Calculated properties

Q: What does PBEsol+DMFT give for Se1 Ti2 (space group P6$_3$/mmc) (in the unit cell of Hf$_2$Se)?
A: The maximum PM-phase persistent d-shell moment is 0.202 μ_B, the largest unscreened (instantaneous) d-shell local moment is 1.664 μ_B and the quasi-particle mass in units of the bare band mass is 1.299.